formula; system; functional; remark; F 1s binding energy (referenced to the vacuum level of the adsorbate-free surface, calibrated to one measured line) [eV]
hydroxylated w-ZnO(0001) with a bridging OH coverage of 5.6 nm⁻²; F atom (bonded to Zn of the surface) of intact adsorbed ClF3, areal coverage of 0.92 per square nanometer; PBEsol ΔSCF on r2SCAN+rVV10 geometries; "its lab check passed, but had no case like this; the slab has an unscreened polarization field; partly dissociated, with a bond stretched by over 18%; the slab's own field lowers the top's lines by roughly 0.2 eV against the substrate's; at best metastable, as a reacted form is lower; a bond of the surface opens"; 686.99